DFT results

* SiO$_2$, recoil event initiated on the oxygen sublattice, α-quartz structure, bonded to 2 Si, 180-atom cell at 0 K, kicked about 3° off [0001], 68° from pointing at a bonded neighbour, on a line that passes 1.2 Å from the O atom 3.0 Å ahead: r2SCAN molecular dynamics (remark: this method missed its lab check in oxides) threshold displacement energy (for any lasting damage) 13.7 eV, threshold displacement energy (for a Frenkel pair, not necessarily of the struck atom) 13.7 eV
* Si (Fd-3m), recoiling Si atom, bonded to 4 Si, 144-atom cell at 0 K, kicked along [0.03 -1 0.37], 43° from pointing at a bonded neighbour, on a line that passes 1.2 Å from the Si atom 4.3 Å ahead: r2SCAN molecular dynamics (remark: not checked against measurements; may be too low, as the damage wasn't relaxed) threshold displacement energy (for any lasting damage) 15.0 eV, threshold displacement energy (for a Frenkel pair, not necessarily of the struck atom) 15.0 eV